Computed values

SevenNet-0 (machine-learned potential) predicts that a fluorine-for-oxygen substitution (next to 2 Nb) in tetragonal Ba2NbO6Zr in P4/mmm, tetragonal (1 in every 24 substituted) has a substitution energy of 0.63 eV.
DFT (LDA) gives neutral carbon at an interstitial site in D023 Al3Zr (Al-rich environment, 40 atoms per supercell) (remark: doubtful: it includes the strain energy of another functional's geometry) a formation energy of 1.27 eV.
MACE-MPA-0 (machine-learned potential) gives the (10-10) facet of alpha-NiS (thickness t = 11.8 Å) a surface energy of 0.53 J/m2.
DFT (LDA) gives a sheet of Janus SnSSe in P3m1 (1 layer) (remark: doubtful) an ionization energy of 6.44 eV.